First-principles data

| Formula | Space group | Functional | Result |
|---|---|---|---|
| Ti₄Ir₃Zn | Fmmm | DFT (r2SCAN) | absorption cross section per particle volume (C_abs/V) for a small sphere immersed in water, 400 to 700 nm 12 μm²/μm³; absorption cross section per particle volume (C_abs/V) for a small sphere immersed in water, 700 to 1350 nm 4.2 μm²/μm³ |
| NaCdSbS3 | C2/c | r2SCAN + spin-orbit coupling | valence-band spin splitting 0.00 meV; valence-band spin-splitting strength α_v 0.00 eV Å; conduction-band spin splitting 0.00 meV; linear spin-splitting coefficient of the conduction band 0.00 eV Å |
| MnFe₂ZnC | P4/mmm | DFT (r2SCAN) | DOS at E_F 0.50 per eV per atom |
| Sr₃Fe₂RhO₉ | P4/mmm | r2SCAN+U | perceptual lightness L* 60; redness (a*) 9; yellowness (b*) 7; CIELAB chroma C* 11 |